Computed values

At the r2SCAN+rVV10 level, CdCs2RuTe4 in I-42m, #121 shows an E_f of -0.55 eV atom⁻¹.
According to DFT-r2SCAN, Na3Ca2Ac3S8 in R-3m has an E_f of -2.17 eV atom⁻¹.
According to DFT-r2SCAN, RbCeS2 in R-3m has an E_f of -2.14 eV atom⁻¹.
According to DFT-r2SCAN, MgBe3SiC3 in R3m has an E_f of -0.10 eV atom⁻¹.
According to DFT-PBE, AlNaTe2 in Pna2_1, #33 has an E_f of -0.68 eV atom⁻¹.
According to DFT-PBE, Li4TeI2 in P-42m has an E_f of -0.98 eV atom⁻¹.
According to DFT-r2SCAN, Fe2S4Ti in C2/m, #12 has an E_f of -0.90 eV atom⁻¹.
According to r2SCAN+rVV10, O6Pt2Th in P2_1/m, #11 has an E_f of -1.73 eV atom⁻¹.
According to DFT-PBEsol, LiCaC2N in Cmc21 has an E_f of -0.36 eV atom⁻¹.
According to DFT-r2SCAN, GePU in P4/nmm, #129 has an E_f of -0.76 eV atom⁻¹.
According to r2SCAN+rVV10, klebelsbergite (H2O10SSb4) has an E_f of -1.41 eV atom⁻¹.
According to r2SCAN+U+rVV10, O3Ti2 in I2_13, #199 has an E_f of -3.16 eV atom⁻¹. Experiment gives O3Ti2 (R-3c) a formation enthalpy of -1520 kJ/mol, or -3.151 eV/atom (298 K).
According to r2SCAN+rVV10, AsNb in I4_1md, #109 has an E_f of -0.82 eV atom⁻¹.
According to DFT-r2SCAN, EuLu3Al4 in I4/mmm has an E_f of -0.37 eV atom⁻¹.
At the r2SCAN+rVV10 level, AsGaGe2 in R3m, #160 shows an E_f of -0.18 eV atom⁻¹.
According to r2SCAN+U, CrLi2O4Si in P-42c, #112 has an E_f of -2.49 eV atom⁻¹.
At the DFT-r2SCAN level, ordered Zr0.5Ti1.5Sb in P-3m1, #164 shows an E_f of -0.51 eV atom⁻¹.
At the DFT-r2SCAN level, NiPPa2Sb in P6_3/mmc, #194 shows an E_f of -0.87 eV atom⁻¹.
At the r2SCAN+U level, CoO4Ta in I4_1md, #109 shows an E_f of -2.30 eV atom⁻¹.
At the DFT-r2SCAN level, γ-MnS in P6_3mc, #186 shows an E_f of -1.12 eV atom⁻¹. Measurements on MnS (green, I, Fm-3m) find a formation enthalpy of -48.8 kcal/mol.
At the r2SCAN+U level, AgF8W in Pm, #6 shows an E_f of -2.26 eV atom⁻¹.
According to r2SCAN+rVV10, Cl9Cs3Sc2 in P-3m1, #164 has an E_f of -2.53 eV atom⁻¹.
According to DFT-r2SCAN, CrTe2 in Pnnm, #58 has an E_f of -0.35 eV atom⁻¹.
According to DFT-r2SCAN, C2Hf3Pb2 in R-3m, #166 (NM calculation) has an E_f of -0.66 eV atom⁻¹.
According to r2SCAN+U, AlCr2O8W in Imm2, #44 has an E_f of -2.44 eV atom⁻¹.
At the DFT-PBE level, CdCl3Tl in Pnma, #62 shows an E_f of -1.12 eV atom⁻¹.
According to DFT-r2SCAN, AlCrO7V in P-1, #2 (NM calculation) has an E_f of -2.34 eV atom⁻¹.
At the r2SCAN+rVV10 level, Cl6KTi3 in C2/m, #12 shows an E_f of -1.79 eV atom⁻¹.
According to r2SCAN+rVV10, As3K2SbTe2 in P-1, #2 has an E_f of -0.52 eV atom⁻¹.
According to r2SCAN+U+rVV10, F6FeHg in P-1, #2 has an E_f of -1.93 eV atom⁻¹.
According to r2SCAN+U, AlO6Sr2W in I4/mmm, #139 has an E_f of -3.04 eV atom⁻¹.
At the DFT-PBE level, NiSc2Si2 in Immm, #71 shows an E_f of -0.81 eV atom⁻¹.